Computed values

Formula, Symmetry, System, Theory, Result
AgIn5, "P4/mmm, tetragonal", "(110) face, film thickness 9.2 Å", DFT (LDA), WF 4.2 eV
Al6NP4As, "Pm, monoclinic", -, PBEsol+D3(BJ), calculated E_gap (HOMO-LUMO) 0.182 eV